At the r2SCAN ΔSCF level, a Zn atom (neighbours O at 1.90, 1.91 and 1.98 Å; H at 1.70 Å; nearest metal Ga at 2.94 Å; 1.7 Å from the defect) at an O vacancy holding one H (charge -1; as H on metal; the missing O was bonded to 1 In, 1 Ga and 1 Zn; nearest metals Zn at 2.0 Å, In at 2.1 Å, Ga at 2.2 Å, Ga at 2.6 Å and Ga at 2.9 Å) in InGaZnO4 with an amorphous structure (remark: not checked against measurements; a learned potential made the glass; it may ionize in a larger cell; metals trap two of the electrons, and in HSE06 such forms are almost never as stable as charge +1; without the cell's charged background, about 0.2 eV higher per unit of positive charge) shows a core-level Zn 2p binding-energy shift (relative to its element's mean in the defect-free film) of -0.12 eV.